DFT results

When BaCu2TiS4 (Pbcm) is calculated with r2SCAN+rVV10, the magnetic moment per atom is 0.00 Bohr magnetons per atom.
When tetradymite-type Sb$_2$Te$_2$Se (R$\bar{3}$m) is calculated with r2SCAN+rVV10, the magnetic moment per atom is 0.00 Bohr magnetons per atom.
We ran HSEsol on Ba5Bi6TeCl30 (C2) and found that its magnetic moment per atom is 0.00 Bohr magnetons per atom.
When BiHf7O16 (P1) is calculated with r2SCAN meta-GGA, the magnetic moment per atom is 0.00 Bohr magnetons per atom.
We ran r2SCAN+rVV10 on GdBi31O16Se32 (P4mm) (remark: the magnetic order is undecided) and found that its magnetic moment per atom is 0.09 Bohr magnetons per atom.
When rhombohedral YZrAsS (R3m) is calculated with DFT (PBEsol), the magnetic moment per atom is 0.00 Bohr magnetons per atom.
When tetragonal Sc$_8$C$_5$F$_3$ (P$\bar{4}$m2) is calculated with DFT (PBEsol), the magnetic moment per atom is 0.00 Bohr magnetons per atom.
When tetragonal Ti$_8$C$_3$N$_4$ (I4/mmm) is calculated with r2SCAN meta-GGA, the magnetic moment per atom is 0.00 Bohr magnetons per atom.
When monoclinic NaMo$_2$(PO$_4$)$_3$ (C2) is calculated with r2SCAN+U, the magnetic moment per atom is 0.00 Bohr magnetons per atom.
When trigonal Y$_2$PtTe$_2$ (P$\bar{3}$m1) is calculated with r2SCAN+rVV10, the magnetic moment per atom is 0.00 Bohr magnetons per atom.
When monoclinic Mg$_2$Sn$_3$Se$_8$ (P2/c) is calculated with r2SCAN+rVV10, the magnetic moment per atom is 0.00 Bohr magnetons per atom.
When cubic neodymium mononitride (F$\bar{4}$3m) is calculated with r2SCAN meta-GGA (remark: 4f moments left out), the magnetic moment per atom is 0.00 Bohr magnetons per atom. When NdN (NaCl type, Fm-3m) is measured, the saturation moment per atom is 1.55 μB (0 K).
When orthorhombic Pr$_2$PdHfO$_7$ (Imma) is calculated with r2SCAN meta-GGA (remark: 4f moments left out), the magnetic moment per atom is 0.00 Bohr magnetons per atom.
When monoclinic Li$_9$W$_{11}$N$_{20}$ (C2/m) is calculated with r2SCAN meta-GGA, the magnetic moment per atom is 0.00 Bohr magnetons per atom.
When monoclinic Li$_2$Ca$_6$Mg$_3$ZrS$_{12}$ (C2/m) is calculated with r2SCAN meta-GGA, the magnetic moment per atom is 0.00 Bohr magnetons per atom.
When monoclinic Ba$_2$Y$_2$Si$_2$O$_9$ (P2$_1$/c) is calculated with r2SCAN0, the magnetic moment per atom is 0.00 Bohr magnetons per atom.